Computed values

Q: What does DFT-PBE give for Pt3Cd3Ga2 [Pmm2] (remark: doubtful: it includes the strain energy of another functional's geometry)?
A: The ΔH_f is -0.20 eV atom⁻¹.